Crystal; Symmetry; Functional; Result
Nb5VRh2; P-4m2; r2SCAN meta-GGA; "plasma frequency 3.54 eV; rms Fermi velocity 3.78 ×10⁵ m/s; resistivity times mean free path 15.8 ×10⁻¹⁶ Ω m²; lowest plasma frequency 3.34 eV; highest plasma frequency 3.64 eV; resistivity times mean free path along best axis 15.4 ×10⁻¹⁶ Ω m²"
FrTi3F9; C2/m; r²SCAN+U; "plasma frequency 1.16 eV; rms Fermi velocity 1.88 ×10⁵ m/s; resistivity times mean free path 71.3 ×10⁻¹⁶ Ω m²; lowest plasma frequency 0.31 eV; highest plasma frequency 1.86 eV; resistivity times mean free path along best axis 29.4 ×10⁻¹⁶ Ω m²"
EuAl2; Fd-3m; r2SCAN meta-GGA; "plasma frequency 3.45 eV; rms Fermi velocity 3.65 ×10⁵ m/s; resistivity times mean free path 16.0 ×10⁻¹⁶ Ω m²"
La3ScSb5; P6_3/mcm; r²SCAN+rVV10; "plasma frequency 3.64 eV; rms Fermi velocity 7.09 ×10⁵ m/s; resistivity times mean free path 28.3 ×10⁻¹⁶ Ω m²; lowest plasma frequency 2.29 eV; highest plasma frequency 5.41 eV; resistivity times mean free path along best axis 13.7 ×10⁻¹⁶ Ω m²"
Ag4InGa2; P1; r2SCAN meta-GGA; "plasma frequency 4.87 eV; rms Fermi velocity 7.99 ×10⁵ m/s; resistivity times mean free path 17.5 ×10⁻¹⁶ Ω m²; lowest plasma frequency 4.39 eV; highest plasma frequency 5.24 eV; resistivity times mean free path along best axis 15.3 ×10⁻¹⁶ Ω m²"
Sc4Pd5Al; P4/mmm; r2SCAN meta-GGA; "plasma frequency 5.30 eV; rms Fermi velocity 5.85 ×10⁵ m/s; resistivity times mean free path 10.9 ×10⁻¹⁶ Ω m²; lowest plasma frequency 3.71 eV; highest plasma frequency 5.94 eV; resistivity times mean free path along best axis 9.15 ×10⁻¹⁶ Ω m²"
ordered CrAs0.75P0.25; Pmm2; r2SCAN meta-GGA; "plasma frequency 2.19 eV; rms Fermi velocity 2.98 ×10⁵ m/s; resistivity times mean free path 37.8 ×10⁻¹⁶ Ω m²; lowest plasma frequency 1.90 eV; highest plasma frequency 2.63 eV; resistivity times mean free path along best axis 26.7 ×10⁻¹⁶ Ω m²"
SrTaO3; P4/mbm; r2SCAN meta-GGA; "plasma frequency 4.89 eV; rms Fermi velocity 7.06 ×10⁵ m/s; resistivity times mean free path 14.7 ×10⁻¹⁶ Ω m²; lowest plasma frequency 4.81 eV; highest plasma frequency 5.06 eV; resistivity times mean free path along best axis 14.0 ×10⁻¹⁶ Ω m²"